formula & space group & case & functional & result \\
\hline
LiPdBe4 & F-43m & spin-orbit: if heavy & phonons alone in r²SCAN, at 300 K & phonon-limited electrical resistivity at room temperature 12.30 μΩ cm; electron mean free path λ at room temperature (r2SCAN, with any SOC correction) 8.6 nm \\
Fe2Co3Al & P4/mmm & - & phonons alone in PBEsol, with the spins held in order, at 300 K & phonon-limited electrical resistivity at room temperature 5.14 μΩ cm; electron MFP for e-ph scattering ℓe-ph(300 K) 30.3 nm \\
Sc2Mo7C9 & P-6m2 & spin-orbit: if heavy & phonons alone in r²SCAN, at 300 K & phonon-limited electrical resistivity at room temperature 45.74 μΩ cm; electron mean free path λ at room temperature (r2SCAN, with any SOC correction) 4.6 nm \\
Co2Si3P & P-4m2 & spin-orbit: if heavy & phonons alone in r²SCAN, at 300 K & phonon-limited electrical resistivity at room temperature 14.26 μΩ cm; electron mean free path λ at room temperature (r2SCAN, with any SOC correction) 10.5 nm \\
ZrTi2B4C & R-3m & spin-orbit: if heavy & phonons alone in r²SCAN, at 300 K & phonon-limited electrical resistivity at room temperature 6.60 μΩ cm; electron mean free path λ at room temperature (r2SCAN, with any SOC correction) 41.1 nm \\
Nb2CH & P3m1 & spin-orbit: if heavy & phonons alone in r²SCAN, at 300 K & phonon-limited electrical resistivity at room temperature 10.90 μΩ cm; electron mean free path λ at room temperature (r2SCAN, with any SOC correction) 11.1 nm \\
LaTh2H6 & I4/mmm & spin-orbit: if heavy & the Boltzmann equation for a metal (on r²SCAN's electron-phonon coupling, with PBEsol's spin-orbit correction) & phonon-limited electrical resistivity at room temperature 11.86 μΩ cm; electrical resistivity due to phonon scattering at room temperature in the direction of highest conductivity (r²SCAN plus any spin-orbit coupling correction) 11.37 μΩ cm; ratio of worst-direction to best-direction resistivity in r2SCAN, after any SOC correction 1.14; electron mean free path λ at room temperature (r2SCAN, with any SOC correction) 21.9 nm; Drude momentum relaxation time of electrons at room temperature in r2SCAN, with any spin-orbit coupling correction included 39.1 fs; electrical resistivity of a square nanowire 8 nm wide at room temperature (r2SCAN, with any SOC correction) 26.2 μΩ cm \\
Fe3Co9Si3B & I4mm & - & phonons alone in PBEsol, with the spins held in order, at 300 K & phonon-limited electrical resistivity at room temperature 14.33 μΩ cm; electron MFP for e-ph scattering ℓe-ph(300 K) 10.0 nm \\
TaIr & Cmcm & spin-orbit: if heavy & the Boltzmann equation for a metal (on r²SCAN's electron-phonon coupling, with PBEsol's spin-orbit correction) & phonon-limited electrical resistivity at room temperature 39.67 μΩ cm; electrical resistivity due to phonon scattering at room temperature in the direction of highest conductivity (r²SCAN plus any spin-orbit coupling correction) 24.00 μΩ cm; ratio of worst-direction to best-direction resistivity in r2SCAN, after any SOC correction 4.53; electron mean free path λ at room temperature (r2SCAN, with any SOC correction) 6.1 nm; Drude momentum relaxation time of electrons at room temperature in r2SCAN, with any spin-orbit coupling correction included 9.0 fs; electrical resistivity of a square nanowire 8 nm wide at room temperature (r2SCAN, with any SOC correction) 34.4 μΩ cm \\
Y2Zr3Ru2 & C2/c & spin-orbit: if heavy & phonons alone in r²SCAN, at 300 K & phonon-limited electrical resistivity at room temperature 240.93 μΩ cm; electronic mean free path ℓ at room temperature 1.1 nm \\
Nb2RhB2 & P4/mnc & spin-orbit: if heavy & phonons alone in r²SCAN, at 300 K & phonon-limited electrical resistivity at room temperature 118.63 μΩ cm; electron mean free path λ at room temperature (r2SCAN, with any SOC correction) 1.5 nm \\
PdBe4Al & F-43m & spin-orbit: if heavy & phonons alone in r²SCAN, at 300 K & phonon-limited electrical resistivity at room temperature 9.61 μΩ cm; electron mean free path λ at room temperature (r2SCAN, with any SOC correction) 15.1 nm \\
CuAu-type NiPt & - & - & phonons alone in PBEsol, with the spins held in order, at 300 K & phonon-limited electrical resistivity at room temperature 4.42 μΩ cm; electron MFP for e-ph scattering ℓe-ph(300 K) 24.4 nm \\
Sc3S4 & Pm-3m & spin-orbit: if heavy & phonons alone in r²SCAN, at 300 K & phonon-limited electrical resistivity at room temperature 22.62 μΩ cm; electron mean free path λ at room temperature (r2SCAN, with any SOC correction) 10.6 nm \\
In3As2Te & P-3m1 & spin-orbit: if heavy & the Boltzmann equation for a metal (on r²SCAN's electron-phonon coupling, with PBEsol's spin-orbit correction) & phonon-limited electrical resistivity at room temperature 14.17 μΩ cm; electrical resistivity due to phonon scattering at room temperature in the direction of highest conductivity (r²SCAN plus any spin-orbit coupling correction) 13.50 μΩ cm; ratio of worst-direction to best-direction resistivity in r2SCAN, after any SOC correction 1.17; electron mean free path λ at room temperature (r2SCAN, with any SOC correction) 18.0 nm; Drude momentum relaxation time of electrons at room temperature in r2SCAN, with any spin-orbit coupling correction included 13.2 fs; electrical resistivity of a square nanowire 8 nm wide at room temperature (r2SCAN, with any SOC correction) 44.1 μΩ cm \\
Y4GaS3 & I4/mmm & spin-orbit: if heavy & phonons alone in r²SCAN, at 300 K & phonon-limited electrical resistivity at room temperature 24.26 μΩ cm; electron mean free path λ at room temperature (r2SCAN, with any SOC correction) 13.3 nm \\
TaMo3 & P4/mmm & spin-orbit: if heavy & the Boltzmann equation for a metal (on r²SCAN's electron-phonon coupling, with PBEsol's spin-orbit correction) & phonon-limited electrical resistivity at room temperature 4.97 μΩ cm; electrical resistivity due to phonon scattering at room temperature in the direction of highest conductivity (r²SCAN plus any spin-orbit coupling correction) 4.87 μΩ cm; ratio of worst-direction to best-direction resistivity in r2SCAN, after any SOC correction 1.03; electron mean free path λ at room temperature (r2SCAN, with any SOC correction) 18.3 nm; Drude momentum relaxation time of electrons at room temperature in r2SCAN, with any spin-orbit coupling correction included 18.8 fs; electrical resistivity of a square nanowire 8 nm wide at room temperature (r2SCAN, with any SOC correction) 15.8 μΩ cm \\
NaCaB4C4 & I422 & spin-orbit: if heavy & phonons alone in r²SCAN, at 300 K & phonon-limited electrical resistivity at room temperature 23.03 μΩ cm; electron mean free path λ at room temperature (r2SCAN, with any SOC correction) 9.2 nm \\
MoReAl2Si2 & P4mm & spin-orbit: if heavy & the Boltzmann equation for a metal (on r²SCAN's electron-phonon coupling, with PBEsol's spin-orbit correction) & phonon-limited electrical resistivity at room temperature 92.71 μΩ cm; electrical resistivity due to phonon scattering at room temperature in the direction of highest conductivity (r²SCAN plus any spin-orbit coupling correction) 66.54 μΩ cm; ratio of worst-direction to best-direction resistivity in r2SCAN, after any SOC correction 6.52; electron mean free path λ at room temperature (r2SCAN, with any SOC correction) 4.6 nm; Drude momentum relaxation time of electrons at room temperature in r2SCAN, with any spin-orbit coupling correction included 9.6 fs; electrical resistivity of a square nanowire 8 nm wide at room temperature (r2SCAN, with any SOC correction) 98.4 μΩ cm \\
MnCoNi6 & Fm-3m & - & phonons alone in PBEsol, with the spins held in order, at 300 K & phonon-limited electrical resistivity at room temperature 3.43 μΩ cm; electron MFP for e-ph scattering ℓe-ph(300 K) 45.5 nm \\
Co3Ni & P63/mmc & - & phonons alone in PBEsol, with the spins held in order, at 300 K & phonon-limited electrical resistivity at room temperature 2.22 μΩ cm; electron MFP for e-ph scattering ℓe-ph(300 K) 65.3 nm \\
LiTi5C4O2 & P-3m1 & spin-orbit: if heavy & phonons alone in r²SCAN, at 300 K & phonon-limited electrical resistivity at room temperature 15.52 μΩ cm; electron mean free path λ at room temperature (r2SCAN, with any SOC correction) 20.7 nm \\
TiBeB & P63/mmc & spin-orbit: if heavy & phonons alone in r²SCAN, at 300 K & phonon-limited electrical resistivity at room temperature 14.04 μΩ cm; electron mean free path λ at room temperature (r2SCAN, with any SOC correction) 6.7 nm \\
Ti2SnB & P63/mmc & spin-orbit: if heavy & the Boltzmann equation for a metal (on r²SCAN's electron-phonon coupling, with PBEsol's spin-orbit correction) & phonon-limited electrical resistivity at room temperature 14.09 μΩ cm; electrical resistivity due to phonon scattering at room temperature in the direction of highest conductivity (r²SCAN plus any spin-orbit coupling correction) 10.91 μΩ cm; ratio of worst-direction to best-direction resistivity in r2SCAN, after any SOC correction 3.10; electron mean free path λ at room temperature (r2SCAN, with any SOC correction) 12.5 nm; Drude momentum relaxation time of electrons at room temperature in r2SCAN, with any spin-orbit coupling correction included 22.6 fs; electrical resistivity of a square nanowire 8 nm wide at room temperature (r2SCAN, with any SOC correction) 22.2 μΩ cm \\
Ni4Pt & I4/m & - & phonons alone in PBEsol, with the spins held in order, at 300 K & phonon-limited electrical resistivity at room temperature 3.95 μΩ cm; electron MFP for e-ph scattering ℓe-ph(300 K) 43.0 nm \\
Ta4CN3 & P-6m2 & spin-orbit: if heavy & the Boltzmann equation for a metal (on r²SCAN's electron-phonon coupling, with PBEsol's spin-orbit correction) & phonon-limited electrical resistivity at room temperature 25.46 μΩ cm; electrical resistivity due to phonon scattering at room temperature in the direction of highest conductivity (r²SCAN plus any spin-orbit coupling correction) 20.55 μΩ cm; ratio of worst-direction to best-direction resistivity in r2SCAN, after any SOC correction 2.37; electron mean free path λ at room temperature (r2SCAN, with any SOC correction) 6.1 nm; Drude momentum relaxation time of electrons at room temperature in r2SCAN, with any spin-orbit coupling correction included 13.3 fs; electrical resistivity of a square nanowire 8 nm wide at room temperature (r2SCAN, with any SOC correction) 31.8 μΩ cm \\
Zr2Al5Si & P-4m2 & spin-orbit: if heavy & phonons alone in r²SCAN, at 300 K & phonon-limited electrical resistivity at room temperature 15.18 μΩ cm; electron mean free path λ at room temperature (r2SCAN, with any SOC correction) 18.9 nm \\
Fe3Co2 & I4/mmm & - & phonons alone in PBEsol, with the spins held in order, at 300 K & phonon-limited electrical resistivity at room temperature 2.44 μΩ cm; electron MFP for e-ph scattering ℓe-ph(300 K) 61.8 nm \\
Zr3NiO & Cmcm & spin-orbit: if heavy & phonons alone in r²SCAN, at 300 K & phonon-limited electrical resistivity at room temperature 66.80 μΩ cm; electronic mean free path ℓ at room temperature 2.7 nm \\
Si12BC11 & P3m1 & spin-orbit: if heavy & phonons alone in r²SCAN, at 300 K & phonon-limited electrical resistivity at room temperature 106.60 μΩ cm; electron mean free path λ at room temperature (r2SCAN, with any SOC correction) 4.1 nm \\
MnFe3Ni4 & I4/mmm & - & phonons alone in PBEsol, with the spins held in order, at 300 K & phonon-limited electrical resistivity at room temperature 12.30 μΩ cm; electron MFP for e-ph scattering ℓe-ph(300 K) 8.6 nm \\
VMnCo4Ge2 & P4/mmm & - & phonons alone in PBEsol, with the spins held in order, at 300 K & phonon-limited electrical resistivity at room temperature 73.19 μΩ cm \\